Calculated properties

Task: estimate the r2SCAN result for ScPt5Ge (scandium platinum germanide) (space group P4/mmm).
Answer: shear modulus μ 86 GPa and modulus of elasticity 227 GPa